DFT results

harmonic transition-state theory on rev-vdW-DF2 predicts that SiCl₂CH₃* dissociation to SiClCH₃* + Cl* at the (0001) surface of ruthenium (remark: this method missed its lab check on barriers) has a log10(k$_f$/s⁻¹) at 200 °C of 11.4, a log10(k$_f$/s⁻¹) at 300 °C of 11.6, a log10(k$_f$/s⁻¹) at 400 °C of 11.7 and a log10 k$_b$ (s⁻¹ per site, unit coverages) at 300 °C of 4.5. harmonic transition-state theory on optB88-vdW//rev-vdW-DF2 predicts that Mo(CH$_3$)F$_4$* + H* -> MoF$_4$* + CH$_4$* on Mo (110) (remark: the same calculation in rev-vdW-DF2 missed its lab check on barriers; only an estimate, as no saddle converged) has a log10 of the forward rate constant in site⁻¹ s⁻¹ at 200 °C and unit coverages of 1.0, a log10 of the forward rate constant in site⁻¹ s⁻¹ at 300 °C and unit coverages of 3.2, a log10 of the forward rate constant in site⁻¹ s⁻¹ at 400 °C and unit coverages of 4.8 and a log10 k$_b$ (s⁻¹ per site, unit coverages) at 300 °C of -0.8.